| Compound | Space group | System | Theory | Remark | Result | observed |
|---|---|---|---|---|---|---|
| Sr4Hg3Tl | I4/mmm | - | r²SCAN | - | bulk modulus 33 GPa | - |
| TiHf<sub>2</sub>C<sub>2</sub> | C2/m, no. 12 | - | r²SCAN | - | volume 14.0 Å3/atom | - |
| manganese orthogermanate (Mn<sub>2</sub>GeO<sub>4</sub>) | Pnma, no. 62 | - | Boltzmann equation in r2SCAN+U | - | off-diagonal share of the phonon thermal conductivity at 300 K (Hubbard-corrected r2SCAN) 12.64 %; mean relative phonon linewidth at 300 K (r2SCAN+U) 3.3 % | - |
| Al<sub>3</sub>NiZr<sub>2</sub> | R-3m, no. 166 | (11-20) surface | r²SCAN | - | work function Φ 4.17 eV | - |
| CdDyCsTe<sub>3</sub> | Cmcm, no. 63 | (0 1 0) surface | r2SCAN+rVV10 | - | surface energy σ 0.28 J/m^2 | - |
| Ga<sub>4</sub>BaO<sub>7</sub> | C2/c, no. 15 | (1 1 0) surface | r²SCAN | - | surface energy σ 1.07 J/m^2 | - |
| BeCdSe<sub>2</sub> | Pna2<sub>1</sub>, no. 33 | - | HSE06, with r2SCAN's spin-orbit correction | - | calculated energy gap of the photodiode's absorbing layer 2.71 eV | - |
| indium antimonide (InSb) | - | - | HSE06 | without spin-orbit coupling | calculated bandgap energy 0.29 eV | band gap = 0.18 eV (sphalerite, at Γ) |
| HfZr2C2 | Fddd | (001) surface | r²SCAN | - | work function Φ 3.00 eV | - |
| In<sub>4</sub>As<sub>3</sub>Se | I-42m, no. 121 | - | r2SCAN+rVV10 | - | enthalpy of formation -0.33 eV atom⁻¹ | - |
| Al<sub>4</sub>Ta<sub>2</sub>C<sub>5</sub> | R-3m, no. 166 | - | anisotropic Eliashberg theory in PBEsol | - | T<sub>c</sub> (aniso. Eliashberg) 3.6 K | - |
| BiTmSr<sub>2</sub>O<sub>6</sub> | P2<sub>1</sub>/c, no. 14 | - | r2SCANh | - | enthalpy of formation -2.70 eV atom⁻¹ | - |
| ZnCu<sub>3</sub>Sc<sub>4</sub> | P4/mmm, no. 123 | - | r2SCAN, with independent particles | - | extinction coefficient κ of the film at a wavelength of 193 nm 2.25; film RI at 193 nm 1.61 | - |
| Co2V2O7 | P21/c | - | r2SCAN+U | - | highest magnetic moment on any atom 2.59 Bohr magnetons; μ_0M_s 0.00 T; energy of the lowest non-ferromagnetic order relative to the ferromagnetic state -3 meV per magnetic atom | - |
| olivine ScLiGeO<sub>4</sub> | - | (0 1 0) surface | r²SCAN | may be polar | surface energy σ 1.41 J/m^2 | - |
| LiHf3S6 | P-3m1 | - | r2SCAN+rVV10 | - | magnetic moment 0.00 μ_B/atom | - |